First-principles data

Gd1 O2 S1 Sm1 [P3m1] by hybrid DFT (HSE06) (remark: 4f levels left out) -> calculated bandgap energy 4.03 eV